Li2Sc4HfV2N8 [P3m1], double counting: fixed, bands: r2scan, kelvin: 600
functional: r2SCAN+DMFT at 600 K with a fixed double counting, paramagnetic
energy gap from paramagnetic DMFT: 0.0 eV
largest long-lived local moment along one axis in paramagnetic DMFT: 0.81 μ_B
largest DMFT instantaneous local moment m_inst along the spin quantisation axis: 1.89 μ_B

Zr3Co2Pd2In2Sb [#119], double counting: fixed, bands: r2scan, kelvin: 600
functional: r2SCAN+DMFT at 600 K with a fixed double counting, paramagnetic
energy gap from paramagnetic DMFT: 0.0 eV
largest long-lived local moment along one axis in paramagnetic DMFT: 1.06 μ_B
largest DMFT instantaneous local moment m_inst along the spin quantisation axis: 1.62 μ_B

Co7B [#229], double counting: fixed, bands: pbesol, kelvin: 600
functional: PBEsol+DMFT at 600 K with a fixed double counting, paramagnetic
energy gap from paramagnetic DMFT: 0.0 eV
effective mass enhancement from dynamical mean-field theory: 3.09
DMFT Sommerfeld coefficient C_el/T per formula unit: 272.3 mJ/(mol K²)
largest long-lived local moment along one axis in paramagnetic DMFT: 1.28 μ_B
largest DMFT instantaneous local moment m_inst along the spin quantisation axis: 1.75 μ_B

MnAl2 [I4/mmm], double counting: fixed, bands: pbesol, kelvin: 600
functional: PBEsol+DMFT at 600 K with a fixed double counting, paramagnetic
energy gap from paramagnetic DMFT: 0.0 eV
effective mass enhancement from dynamical mean-field theory: 2.87
DMFT Sommerfeld coefficient C_el/T per formula unit: 38.0 mJ/(mol K²)
largest long-lived local moment along one axis in paramagnetic DMFT: 1.48 μ_B
largest DMFT instantaneous local moment m_inst along the spin quantisation axis: 2.36 μ_B

VPS3 [#12], double counting: following, kelvin: 600
functional: r2SCAN+DMFT at 600 K, paramagnetic
energy gap from paramagnetic DMFT: 1.6 eV
largest long-lived local moment along one axis in paramagnetic DMFT: 2.86 μ_B
largest DMFT instantaneous local moment m_inst along the spin quantisation axis: 3.02 μ_B

2H-CrS2, j: 1.0, double counting: following, bands: pbesol, kelvin: 600
functional: PBEsol+DMFT at 600 K with J = 1 eV, paramagnetic
energy gap from paramagnetic DMFT: 0.0 eV
largest long-lived local moment along one axis in paramagnetic DMFT: 0.40 μ_B
largest DMFT instantaneous local moment m_inst along the spin quantisation axis: 2.30 μ_B

NiGa [#191], double counting: fixed, bands: r2scan, kelvin: 600
functional: r2SCAN+DMFT at 600 K with a fixed double counting, paramagnetic
energy gap from paramagnetic DMFT: 0.0 eV
effective mass enhancement from dynamical mean-field theory: 1.23
DMFT Sommerfeld coefficient C_el/T per formula unit: 2.1 mJ/(mol K²)
largest long-lived local moment along one axis in paramagnetic DMFT: 0.05 μ_B
largest DMFT instantaneous local moment m_inst along the spin quantisation axis: 1.00 μ_B

YFe2B2 [#139], double counting: fixed, bands: r2scan, kelvin: 600
functional: r2SCAN+DMFT at 600 K with a fixed double counting, paramagnetic
energy gap from paramagnetic DMFT: 0.0 eV
largest long-lived local moment along one axis in paramagnetic DMFT: 0.60 μ_B
largest DMFT instantaneous local moment m_inst along the spin quantisation axis: 1.83 μ_B

TaMnFe3Ge [#186], double counting: fixed, kelvin: 600
functional: r2SCAN+DMFT at 600 K with a fixed double counting, paramagnetic
energy gap from paramagnetic DMFT: 0.0 eV
largest DMFT instantaneous local moment m_inst along the spin quantisation axis: 3.32 μ_B

K3Ca2Ni4Fe2O16 [#164], double counting: following, bands: r2scan, kelvin: 600
functional: r2SCAN+DMFT at 600 K, paramagnetic
energy gap from paramagnetic DMFT: 0.0 eV
long-time local moment from DMFT: 1.58 μ_B
instantaneous local moment (DFT+DMFT): 2.2 μ_B

Ba2MoN3 [#64], double counting: following, bands: r2scan, kelvin: 600
functional: r2SCAN+DMFT at 600 K, paramagnetic
energy gap from paramagnetic DMFT: 0.0 eV
effective mass enhancement from dynamical mean-field theory: 1.10
largest long-lived local moment along one axis in paramagnetic DMFT: 0.10 μ_B
largest DMFT instantaneous local moment m_inst along the spin quantisation axis: 1.66 μ_B

Ba3Nb2Mo2O12 [#166], double counting: following, bands: r2scan, kelvin: 600
functional: r2SCAN+DMFT at 600 K, paramagnetic
energy gap from paramagnetic DMFT: 0.0 eV
largest long-lived local moment along one axis in paramagnetic DMFT: 1.21 μ_B
largest DMFT instantaneous local moment m_inst along the spin quantisation axis: 1.93 μ_B

NiCoS4 [#14], double counting: fixed, bands: pbesol, kelvin: 600
functional: PBEsol+DMFT at 600 K with a fixed double counting, paramagnetic
energy gap from paramagnetic DMFT: 0.0 eV
effective mass enhancement from dynamical mean-field theory: 2.17
DMFT Sommerfeld coefficient C_el/T per formula unit: 25.9 mJ/(mol K²)
largest long-lived local moment along one axis in paramagnetic DMFT: 0.65 μ_B
largest DMFT instantaneous local moment m_inst along the spin quantisation axis: 1.49 μ_B

Ca3Pd2Zn9 [#71]
functional: r2SCAN+DMFT at 600 K with a fixed double counting, paramagnetic
energy gap from paramagnetic DMFT: 0.0 eV
effective mass enhancement from dynamical mean-field theory: 1.00
largest DMFT instantaneous local moment m_inst along the spin quantisation axis: 0.44 μ_B
largest long-lived local moment along one axis in paramagnetic DMFT: 0.01 μ_B

TiMnH [#51], double counting: fixed, bands: r2scan, kelvin: 600
functional: r2SCAN+DMFT at 600 K with a fixed double counting, paramagnetic
energy gap from paramagnetic DMFT: 0.0 eV
largest long-lived local moment along one axis in paramagnetic DMFT: 1.68 μ_B
largest DMFT instantaneous local moment m_inst along the spin quantisation axis: 2.47 μ_B

V3MnO [#123]
functional: PBEsol+DMFT at 600 K with a fixed double counting, paramagnetic
energy gap from paramagnetic DMFT: 0.0 eV
instantaneous local moment (DFT+DMFT): 3.39 μ_B
long-time local moment from DMFT: 3.10 μ_B